DFT results

We ran r2SCAN+rVV10 on rubidium lead iridium bromide (RbPbIrBr6) (P-31c, No. 163) and found that its 4p orbital population per Rb atom (occupied states) is 6.0, its occupied Rb 4p band center relative to the valence band maximum is -10.30 eV, its 6s orbital population per Pb atom (occupied states) is 2.0, its occupied Pb 6s band center relative to the valence band maximum is -7.14 eV, its 6p orbital population per Pb atom (occupied states) is 1.4 and its 5d orbital population per Ir atom (occupied states) is 7.6.
We ran DFT (r2SCAN) on CeMnNi4 (F-43m) and found that its 5d orbital population per Ce atom (occupied states) is 3.2, its normalized first moment of the occupied Ce 5d projected density of states about EF is -2.93 eV, its 4f orbital population per Ce atom (occupied states) is 1.1, its normalized first moment of the occupied Ce 4f projected density of states about EF is -1.17 eV, its 3d orbital population per Mn atom (occupied states) is 5.4 and its normalized first moment of the occupied Mn 3d projected density of states about EF is -3.35 eV.
We ran DFT (r2SCAN) on intermetallic Y3RhAu (P-1, No. 2) and found that its 4d orbital population per Y atom (occupied states) is 2.0, its normalized first moment of the occupied Y 4d projected density of states about EF is -1.96 eV, its 4d orbital population per Rh atom (occupied states) is 8.4, its normalized first moment of the occupied Rh 4d projected density of states about EF is -2.76 eV, its 5d orbital population per Au atom (occupied states) is 9.6 and its normalized first moment of the occupied Au 5d projected density of states about EF is -5.02 eV.
When lanthanum palladium silicide (La2Pd3Si3) (Pmmn, No. 59) is calculated with DFT (r2SCAN), the 5d orbital population per La atom (occupied states) is 2.1, the normalized first moment of the occupied La 5d projected density of states about EF is -2.52 eV, the 4f orbital population per La atom (occupied states) is 0.2, the normalized first moment of the occupied La 4f projected density of states about EF is -2.00 eV, the 4d orbital population per Pd atom (occupied states) is 9.2 and the normalized first moment of the occupied Pd 4d projected density of states about EF is -3.73 eV.
We ran DFT (r2SCAN) on monoclinic MgB12C2 and found that its 2p orbital population per B atom (occupied states) is 2.4, its 2p orbital population per C atom (occupied states) is 3.4 and its occupied C 2p band center relative to the valence band maximum is -3.62 eV.
We ran r2SCAN+rVV10 on Rb2AgAcBr6 (P21/c) and found that its 4p orbital population per Rb atom (occupied states) is 6.0, its occupied Rb 4p band center relative to the valence band maximum is -9.71 eV, its 4d orbital population per Ag atom (occupied states) is 9.9, its occupied Ag 4d band center relative to the valence band maximum is -1.77 eV, its 6d orbital population per Ac atom (occupied states) is 1.7 and its 5f orbital population per Ac atom (occupied states) is 0.4.
We ran r2SCAN+rVV10 on cesium potassium tin bromide (CsK2Sn2Br7) (Imm2, No. 44) and found that its 5p orbital population per Cs atom (occupied states) is 6.0, its occupied Cs 5p band center relative to the valence band maximum is -7.93 eV, its 3p orbital population per K atom (occupied states) is 6.0, its occupied K 3p band center relative to the valence band maximum is -12.97 eV, its 5s orbital population per Sn atom (occupied states) is 1.9 and its occupied Sn 5s band center relative to the valence band maximum is -5.44 eV.
We ran DFT (r2SCAN) on zirconium iron aluminum germanide (Zr3FeAl3Ge2) (P-62m, No. 189) and found that its 4s orbital population per Ge atom (occupied states) is 1.2, its normalized first moment of the occupied Ge 4s projected density of states about EF is -9.76 eV, its 4p orbital population per Ge atom (occupied states) is 3.1 and its normalized first moment of the occupied Ge 4p projected density of states about EF is -3.70 eV.
When C18H16ClNO (P21, No. 4) is calculated with r2SCAN+rVV10, the 2p orbital population per N atom (occupied states) is 3.2, the occupied N 2p band center relative to the valence band maximum is -4.25 eV, the 3p orbital population per Cl atom (occupied states) is 5.1 and the occupied Cl 3p band center relative to the valence band maximum is -3.24 eV.
When barium rhodium hafnium oxide (Ba3Rh2HfO9) (P-3m1, No. 164) is calculated with DFT (r2SCAN), the 5p orbital population per Ba atom (occupied states) is 5.9, the normalized first moment of the occupied Ba 5p projected density of states about EF is -11.35 eV, the 4d orbital population per Rh atom (occupied states) is 7.0, the normalized first moment of the occupied Rh 4d projected density of states about EF is -3.68 eV, the 5d orbital population per Hf atom (occupied states) is 1.9 and the normalized first moment of the occupied Hf 5d projected density of states about EF is -4.23 eV.
We ran DFT (r2SCAN) on Hf3Rh4 (R-3) and found that its 5d orbital population per Hf atom (occupied states) is 2.8, its normalized first moment of the occupied Hf 5d projected density of states about EF is -3.20 eV, its 4d orbital population per Rh atom (occupied states) is 8.3 and its normalized first moment of the occupied Rh 4d projected density of states about EF is -3.09 eV.
When C12H16Cl3N8Rh (P-1, No. 2) is calculated with r2SCAN+rVV10, the 4d orbital population per Rh atom (occupied states) is 7.5, the occupied Rh 4d band center relative to the valence band maximum is -2.27 eV, the 2p orbital population per C atom (occupied states) is 2.8, the occupied C 2p band center relative to the valence band maximum is -4.79 eV, the 2p orbital population per N atom (occupied states) is 3.3 and the occupied N 2p band center relative to the valence band maximum is -5.80 eV.
When KFe(NO3)(PO4) (P-1, No. 2) is calculated with r2SCAN+U, the 2p orbital population per N atom (occupied states) is 1.8, the occupied N 2p band center relative to the valence band maximum is -8.10 eV, the 2p orbital population per O atom (occupied states) is 4.8 and the occupied O 2p band center relative to the valence band maximum is -3.04 eV.
When Y5AuIn4 (P4/mmm) is calculated with DFT (r2SCAN), the 4d orbital population per Y atom (occupied states) is 2.1, the normalized first moment of the occupied Y 4d projected density of states about EF is -2.13 eV, the 5d orbital population per Au atom (occupied states) is 9.6, the normalized first moment of the occupied Au 5d projected density of states about EF is -5.18 eV, the 5s orbital population per In atom (occupied states) is 1.2 and the normalized first moment of the occupied In 5s projected density of states about EF is -5.83 eV.
We ran DFT (r2SCAN) on barium calcium tin oxide (Ba4CaSn3O12) (Im-3m, No. 229) and found that its 5p orbital population per Ba atom (occupied states) is 5.9, its normalized first moment of the occupied Ba 5p projected density of states about EF is -10.46 eV, its 5s orbital population per Sn atom (occupied states) is 0.6, its normalized first moment of the occupied Sn 5s projected density of states about EF is -6.03 eV, its 5p orbital population per Sn atom (occupied states) is 0.9 and its normalized first moment of the occupied Sn 5p projected density of states about EF is -3.36 eV.
When intermetallic Ba2MgGa (Cmcm, No. 63) is calculated with DFT (r2SCAN), the 5p orbital population per Ba atom (occupied states) is 6.0, the normalized first moment of the occupied Ba 5p projected density of states about EF is -14.34 eV, the 4s orbital population per Ga atom (occupied states) is 1.7, the normalized first moment of the occupied Ga 4s projected density of states about EF is -5.72 eV, the 4p orbital population per Ga atom (occupied states) is 3.5 and the normalized first moment of the occupied Ga 4p projected density of states about EF is -1.17 eV.